Calculated properties

clean Cu(111) surface, tetrakis(tert-butoxo)hafnium adsorbed on a full inhibitor layer of pyridine (bound by pyridine → C5H4N* + ½ H2; 4.7 per nm²), less one molecule per cell,, supercell area of 1.48 nm² / optB88-vdW//r2SCAN+rVV10 (remark: not checked against measurements) / molecular ΔE_ads (negative for binding) -1.26 eV
the first intermediate in the aqueous cleavage of the Si-O bond of Si(OSiH3)2(CH3)-OSiH3 (a cluster model of a low-k organosilicate) by HF with HCl, 3 further explicit waters, etchant at 1 mol/L, its parts already together, associative path; at this point: adduct / B3LYP-D4/C-PCM / Si–O(leaving group) distance 1.679 Å / new Si–F bond length 1.699 Å / angle subtended at the central atom by the added group and the leaving group 93 degrees